Computed values

compound & method & E − E$_{initial}$ [eV] \\
\hline
Si: silicon with 1 In and 2 Si added, in charge state +2, structure 913acc & r²SCAN & -0.02 \\